Calculated properties

Crystal & Symmetry & Theory & Remark & Mixing enthalpy with respect to R$\bar{3}$m Bi$_{2}$Se$_{2}$Te and R$\bar{3}$m Bi$_{2}$S$_{2}$Te [meV per atom] \\
\hline
Bi$_{6}$SeS$_{5}$Te$_{3}$ & Cm & LDA & doubtful: it includes the strain energy of another functional's geometry & 0.254 \\
Bi$_{6}$Se$_{2}$S$_{4}$Te$_{3}$ & Cm & HSE06+D3 & - & 0.755 \\